Simulation summary

We ran r2SCAN+D3(BJ) on monoclinic C8H6N2S6 in P21/c, No. 14 and found that its lowest zone-center optical phonon frequency (negative if imaginary) is 22.40 cm-1.